First-principles data

Q: What does HSE06 give for Li2NdAlO4 [I-42m]?
A: The formation energy per atom is -2.84 eV/atom.

Q: What does r²SCAN give for KAlSe2 [No. 140]?
A: The formation energy per atom is -1.32 eV/atom.

Task: estimate the r²SCAN result for LaAgSe [No. 62].
Answer: formation energy per atom -1.25 eV/atom

Q: What does r2SCANh give for Sr3Be5ZnAs6 [No. 157]?
A: The formation energy per atom is -0.75 eV/atom.

Q: What does r²SCAN give for Re5RuN2 [No. 10]?
A: The formation energy per atom is -0.08 eV/atom.

Task: estimate the r2SCAN+U result for fluorite-type MnF2.
Answer: formation energy per atom -2.93 eV/atom
Experimentally, MnF2 (P42/mnm) has a formation enthalpy of -189 kcal/mol (single crystal, 298 K).

Task: estimate the HSE06+D3 result for K3Al2SbTe3 [C2].
Answer: formation energy per atom -0.82 eV/atom

Q: What does HSE06 give for CuIn11W12O48 [No. 1]?
A: The formation energy per atom is -1.82 eV/atom.

Q: What does r2SCAN+rVV10 give for AsTe2 [No. 12]?
A: The formation energy per atom is 0.03 eV/atom.

Q: What does r²SCAN give for Mg2CuZn3 [R-3m]?
A: The formation energy per atom is -0.20 eV/atom.

Task: estimate the r2SCAN+rVV10 result for TaVO5 [Pnma].
Answer: formation energy per atom -2.83 eV/atom

Q: What does r2SCAN+rVV10 give for CsMgI3 [No. 194]?
A: The formation energy per atom is -1.48 eV/atom.